Computed values

Task: estimate the AM05 result for yttrium(III) selenide [C2/c, #15].
Answer: electron effective mass m* 0.38 m_e

Task: estimate the r²SCAN+rVV10 result for Sn6SiS6O2 [Imm2, #44].
Answer: formation energy per atom -0.83 eV per atom